crystal & symmetry & system & method & remark & result \\
\hline
gas-phase dissociative ionization e⁻ + c-C2H4O → C2H3O⁺ (SMILES [CH]1CO1) + H + 2 e⁻ & - & parent molecule: ethylene oxide & B2GP-PLYP-D3(BJ)//ωB97X-D3(BJ) & this method's mean absolute error is over its lab check's limit & E_th (thermochemical, 0 K) 11.85 eV \\
P4mm PbTiO₃(001) ferroelectric capacitor with VO₂-terminated SrVO₃(001) top and bottom electrodes in short circuit & - & 17 cation planes thick, ending in PbO, cubic perovskite SrVO3 strained to fit the film, abrupt single-domain model & LDA on r2SCAN+rVV10 geometries & not checked against measurements; carriers spilled into the film in r2SCAN+rVV10, so barriers and fields reflect a pinned band edge, not the interface & out-of-plane electric field in the film (negative when opposite to the polarization) -2.9 MV/cm \\
CH₃NH₂* fragmentation step giving CH₃* + NH₂* on an Ir(111) slab & - & - & harmonic transition-state theory on optB88-vdW//rev-vdW-DF2 & the same calculation in rev-vdW-DF2 missed its lab check on barriers; a stray imaginary mode, so a lower structure may lie near & log₁₀ of the forward rate constant k_f (s⁻¹) at 200 °C -12.3; log₁₀ of the forward rate constant k_f (s⁻¹) at 300 °C -7.8; log₁₀ of the forward rate constant k_f (s⁻¹) at 400 °C -4.5; log10 of the reverse rate constant in s⁻¹ at 300 °C, per site at unit coverages -6.9; log10 of the probability of reaction per surface impingement from the gas at 300 °C -12.1 \\
cubic Y₂O₃ & No. 206 & Sn atom occupying an Y lattice site, charge -1, on the Y site with 6 O at 2.28 Å & DFT (r2SCAN) & - & ⟨q_Bader⟩ over 3 O atoms at 2.4 Å from the defect centre -1.44 e; ⟨q_Bader⟩ over 3 O atoms at 2.5 Å from the defect centre -1.43 e; ⟨q_Bader⟩ over 3 Y atoms at 3.5 Å from the defect centre 2.19 e; ⟨q_Bader⟩ over 3 Y atoms at 3.6 Å from the defect centre 2.19 e; ⟨q_Bader⟩ over 3 Y atoms at 3.9 Å from the defect centre 2.19 e; ⟨q_Bader⟩ over 2 O atoms at 4.4 Å from the defect centre -1.46 e \\
the gas-phase oxidative addition Co(CO)3 + H2O → CoH(OH)(CO)3 & - & - & ωB97X-D3(BJ) & - & q(Co) (Hirshfeld, reactant 1) 0.06 e; length of the reacting O–H bond in the second reactant 0.96 Å; Mayer bond order of the reacting O-H bond in the second reactant 1.00; Hirshfeld charge on O in the second reactant -0.33 e \\
quartz (SiO₂) & No. 154 & B interstitial, charge -1, C1 symmetry & HSE06 at r2SCAN's lattice & - & B-O bond distance at the defect site 1.308 Å \\
gaseous WH2F⁺ & - & cation of: fluorodihydridotungsten & ωB97M-V//ωB97X-D3(BJ) & - & ground-state 2S + 1 value 3 \\
tetragonal YRe₄Si₂ & No. 136 & r2SCAN structure & r2SCAN + Boltzmann transport with a constant mean free path & not checked against measurements & transverse orbital magnetoresistance ratio averaged over three axes for field times mean free path of 100 T nm 1.3 %; transverse orbital magnetoresistance ratio averaged over three axes for field times mean free path of 1000 T nm 43 %; orbital magnetoresistance with field parallel to current (average of three axes, B times mean free path = 100 T nm) 0.67 %; orbital magnetoresistance with field parallel to current (average of three axes, B times mean free path = 1000 T nm) 18 % \\
HMe-amd adsorbed on Ni(111) & - & HMe-amd: N,N'-dimethylacetamidine & detailed balance with unit sticking on rev-vdW-DF2 & this method missed its lab check on binding energies & log10 of the desorption rate constant in s⁻¹ at 200 °C 3.2; log10 of the desorption rate constant in s⁻¹ at 300 °C 6.1; log10 of the desorption rate constant in s⁻¹ at 400 °C 8.1 \\
a 6-atom W cluster on Ta(110) & - & lowest flat-lying form & r2SCAN+rVV10 & - & min. d(W–W), intracluster 2.53 Å; closest contact with a surface Ta atom 2.53 Å; net Bader charge of the cluster -2.34 e; Σm_Hirshfeld over the cluster atoms (spin only) 0.0 Bohr magnetons; E_adh, frozen free-cluster reference (positive = bound) 25.05 eV \\
[Fe(C₂H₅NO₂)(OH)(H₂O)₄]²⁺ in aqueous solution & - & octahedral, sextet, ligand bound by 1 carboxyl O, protonated at amine N; ligand, in any protonation state: glycinate & B3LYP-D4/C-PCM with 12 explicit outer waters & - & avg. d(Fe–O_carboxyl) 1.986 Å; average Fe–O distance to the hydroxo ligands 1.866 Å; ⟨r(Fe–OH2)⟩ 2.124 Å; total number of HBs donated to the outer solvating waters 11; number of solute–outer water hydrogen bonds with the solute as acceptor 4 \\
wurtzite GaN with 33.3% Er on the cation sublattice & - & stress-free, one quasi-random Ga32Er16N48 cell & DFT (PBEsol) & not checked against measurements & open-circuit LA velocity along c, v_L^D 5.61 km s⁻¹ \\
polar orthorhombic (Pca21) HfO₂ & - & (111) film at +3% biaxial strain, uniform polarization reversal with the polar and spacer layers swapping roles & DFT (PBEsol) & not checked against measurements & polarization switching barrier 45.3 meV per formula unit; P_sp (half the switching charge along c) 45.0 μC cm⁻² \\
bare NiSi(010), in the setting Pnma, whose b is the shortest axis & - & reaction [C6H5N]H* + HfCl4 → [C6H5N]HfCl3* + HCl at a full inhibitor layer of aniline (bound by aniline → C6H6N* + H*; 2.7 per nm²), 1.13 nm² cell & rev-vdW-DF2//r2SCAN+rVV10 & not checked against measurements; from a constrained structure, not a true saddle; the slab has a lower form & transition-state level, with the zero of energy at the separated reactants 1.01 eV; activation energy E_a referenced to the adsorbed state 1.99 eV \\
Er-doped anatase TiO₂ with 2 Er substituting for Ti and 1 oxygen vacancy per 12 formula units & - & lowest arrangement found, stress-free, space group P1 & DD-PBE0 on r2SCAN+rVV10 geometries & not checked against measurements; 4f levels left out & calculated E_g 4.38 eV \\
diamond cubic Si & Fd-3m & N on Si's site next to a vacancy of Si, net spin 0 μB at charge +1 and 1 μB at charge 0 & DD-r2SCAN & from an extrapolated curve; such barriers missed their lab check, and real ones can be far lower & classical barrier for electron capture at charge state +1 (configuration-coordinate diagram) 1.21 eV \\
[1-210](10-12) STGB of hcp Ti & - & - & RPBE & the same calculation in r2SCAN missed its lab check & specific grain boundary energy 0.332 J/m² \\
amorphous In-Zn oxide (In:Zn = 1:1) & - & Zn atom (bonded to 4 O; 2.75 Å from the defect) at interstitial H (charge +1; as a hydroxyl; nearest metals Zn at 2.3 Å, Zn at 2.5 Å, In at 2.7 Å, Zn at 2.7 Å and In at 2.9 Å) & DFT (r2SCAN) & such values missed their lab check; a learned potential made the glass; includes a lasting rearrangement of the glass & ⁶⁷Zn C_Q -21.8 MHz; asymmetry parameter of the nuclear quadrupole interaction 0.72 \\
α-Al₂O₃ & - & Fe atom occupying an Al lattice site, neutral, 5 unpaired electrons, 1e20 defects/cm³ & r2SCAN + T-matrix and Boltzmann transport & this method missed its lab check; leaves out scattering by the defect's spin or reorientation & mean phonon scattering rate at 2 THz due solely to defect-induced IFC changes 0.045 ns⁻¹; mean phonon scattering rate at 3 THz due solely to defect-induced IFC changes 0.24 ns⁻¹; mean phonon scattering rate at 4 THz due solely to defect-induced IFC changes 0.83 ns⁻¹; mean phonon scattering rate at 6 THz due solely to defect-induced IFC changes 6.8 ns⁻¹; mean phonon scattering rate at 8 THz due solely to defect-induced IFC changes 33 ns⁻¹; mean phonon scattering rate at 12 THz due solely to defect-induced IFC changes 45 ns⁻¹ \\
Ta segregated to the Σ7 (21-30)[0001] symmetric tilt GB in hexagonal close-packed Ru & - & substituting for Ru, 1.64 solute atoms per nm² & LAK + Landauer transport & the same calculation in r2SCAN missed its lab check on pure metals' clean boundaries; may not be converged & impurity-induced excess boundary resistance (resistance × area) 0.068 fΩ m²; AR 0.647 fΩ m²; mean electron reflectance 48.7 %; Landauer conductance per unit area 0.7535 ×10¹⁵ S/m² \\
gas-phase reaction SeH(OH) → SeH + OH & - & - & CCSD(T)//PBE0-D3(BJ) & not checked against measurements & enthalpy of bond dissociation at 298 K 253.1 kJ/mol \\
gaseous TeMe(CF3) & - & name: methyl(trifluoromethyl)tellurium & ωB97X-D3(BJ) & - & zero-point vibrational energy 1.388 eV \\
gaseous RhMe(CO)3 & - & name: tricarbonyl(methyl)rhodium & ωB97M-V//ωB97X-D3(BJ) & - & C 2p character of the excess-electron orbital in the relaxed anion 62 %; O 2p character of the excess-electron orbital in the relaxed anion 22 %; Rh 4d character of the excess-electron orbital in the relaxed anion 4 %; contribution from outside the free atoms' occupied shells to the extra electron's orbital in the optimised anion 9 %; root-mean-square radius of the excess electron's orbital at the optimized anion geometry 2.4 Å \\
molybdenum impurity at the Σ5 (310)[001] symmetric tilt boundary in fcc copper & - & substituting for Cu, 4.95 solute atoms per nm² & DFT (r2SCAN) & - & smallest distance between an molybdenum atom and any copper atom 2.63 Å; Q_Bader of solute Mo 0.71 e; normal expansion relative to the clean grain boundary 0.13 Å \\
molybdenum (110) surface with a quarter of its top-layer atoms replaced by gallium & - & - & r2SCAN+rVV10 & the added element's arrangement is assumed & E_d − E_F (outermost-layer Mo atoms) -0.10 eV \\
gas-phase ion-pair formation e⁻ + MoO2Cl(NMe2) → MoO2Cl⁻ + NMe2⁺ + e⁻ & - & - & r2SCAN-D4//ωB97X-D3(BJ) & not checked against measurements; a ground state's spin is unsure; the ion is taken intact, though it has a lower isomer & E_th (thermochemical, 0 K) 9.91 eV \\
amorphous form of Ga₂O₃ & - & O atom (bonded to 3 Ga; 3.21 Å from the defect) at interstitial H (charge -1; as a hydroxyl; nearest metals Ga at 2.6 Å, Ga at 2.6 Å, Ga at 2.8 Å, Ga at 2.8 Å and Ga at 2.9 Å) & DFT (r2SCAN) & such values missed their lab check; a learned potential made the glass; metals trap two of the electrons, and in HSE06 such forms are almost never as stable as charge +1 & electric quadrupole coupling constant C_Q of the O-17 nucleus 6.73 MHz; asymmetry parameter of the nuclear quadrupole interaction 0.54 \\
ZnO & P63mc & slip by 1/3[1-100] on (0001), in the glide set, under 2% compressive biaxial strain in the plane & PBEsol on r2SCAN geometries & not checked against measurements & unstable stacking fault energy γ_usf with relaxation only normal to the slip plane 1012 mJ/m²; generalized stacking fault energy (GSFE) at the end of the slip path, relaxed only normal to the fault plane 37.1 mJ/m² \\
the aqueous cleavage of the Si-Si bond of Si(SiH3)(OH)2-SiH3 (a cluster model of silicon) by HF with H3O⁺ & - & 3 further explicit waters, etchant at 1 mol/L, its parts already together, associative path & ωB97M-V/SMD//B3LYP-D4 & this method missed its lab check & Gibbs free energy barrier at 25 °C (largest rise from the reactants or any preceding minimum) 87.6 kJ/mol; log₁₀(k_TST/s⁻¹) per bond (25 °C, [preassociated etchant] = 1 M) -2.6 \\
gas-phase electron–MoF₃Cl₂ collision process yielding the MoF₃Cl⁺ fragment ion, a neutral Cl atom and 2 free electrons & - & - & r2SCAN-D4//ωB97X-D3(BJ) & not checked against measurements & E_th (thermochemical, 0 K) 11.81 eV \\
wurtzite AlN & No. 186 & Ba atom occupying an Al lattice site, charge -1 & hybrid DFT (HSE06) & from a small supercell, whose images affect the defect strongly & on-site force constant of Ba along the softest direction 16.1 eV/Å²; middle eigenvalue of the on-site force-constant matrix of Ba 16.1 eV/Å²; on-site force constant of Ba along the stiffest direction 18.0 eV/Å² \\
amorphous form of InGaZnO₄ & - & O atom (bonded to 1 In, 2 Ga and 1 Zn; 3.36 Å from the defect) at an O vacancy holding one H (charge -1; as H on metal; the missing O was bonded to 1 In, 2 Ga and 1 Zn; nearest metals Ga at 2.0 Å, Zn at 2.0 Å, Ga at 2.2 Å, In at 2.4 Å and Zn at 3.3 Å) & LAK on r2SCAN geometries & such values missed their lab check; a learned potential made the glass; it may ionize in a larger cell; metals trap two of the electrons, and in HSE06 such forms are almost never as stable as charge +1 & electric quadrupole coupling constant C_Q of the O-17 nucleus -3.07 MHz \\